tetragonal CdSiSe₂S (P4₂/mnm) by r²SCAN with independent particles and HSE06's gap, at 589 nm -> birefringence at 589 nm (if below the direct band gap) 0.089, n at 589 nm (for ħω < direct E_g) 2.35
orthorhombic NaCaTaS₄ (Pnma) by r²SCAN+rVV10 with independent particles and HSE06's gap, at 589 nm -> birefringence at 589 nm (if below the direct band gap) 0.092, n at 589 nm (for ħω < direct E_g) 2.28
rhombohedral Ba₃B₂S₆ (R-3c) by r²SCAN+rVV10 with independent particles and HSE06's gap, at 589 nm -> birefringence at 589 nm (if below the direct band gap) 0.331, n at 589 nm (for ħω < direct E_g) 2.19
orthorhombic ScSBr (Cmcm) by r²SCAN with independent particles and HSE06's gap, at 589 nm -> birefringence at 589 nm (if below the direct band gap) 0.210, n at 589 nm (for ħω < direct E_g) 2.26
tetragonal LiCa₃NbN₄ (I4₁/a) by r²SCAN with independent particles and HSE06's gap, at 589 nm -> birefringence at 589 nm (if below the direct band gap) 0.100, n at 589 nm (for ħω < direct E_g) 2.37
trigonal Sc₂MoO₆ (P312) by r²SCAN+rVV10 with independent particles and HSE06's gap, at 589 nm -> birefringence at 589 nm (if below the direct band gap) 0.069, n at 589 nm (for ħω < direct E_g) 2.47
rhombohedral HfZrO₂Se₂ (R3) by r²SCAN with independent particles and HSE06's gap, at 589 nm -> birefringence at 589 nm (if below the direct band gap) 0.000
rhombohedral Sr₃InRhO₆ (R-3c) by r²SCAN+rVV10 with independent particles and HSE06's gap, at 589 nm -> birefringence at 589 nm (if below the direct band gap) 0.156, n at 589 nm (for ħω < direct E_g) 2.13
HgZnGeS4 (I-4) by r²SCAN with independent particles and HSE06's gap, at 589 nm -> birefringence at 589 nm (if below the direct band gap) 0.058, n at 589 nm (for ħω < direct E_g) 2.58
monoclinic tritin tetroxide (P2₁/c) by r²SCAN+rVV10 with independent particles and HSE06's gap, at 589 nm -> birefringence at 589 nm (if below the direct band gap) 0.195, n at 589 nm (for ħω < direct E_g) 2.53
K3Hg6Sn4F23 (C2/m) by r²SCAN with independent particles and HSE06's gap, at 589 nm -> birefringence at 589 nm (if below the direct band gap) 0.558, n at 589 nm (for ħω < direct E_g) 1.85
hexagonal Ba₂InAlO₅ (P6₃/mmc) by r²SCAN with independent particles and HSE06's gap, at 589 nm -> birefringence at 589 nm (if below the direct band gap) 0.050, n at 589 nm (for ħω < direct E_g) 1.88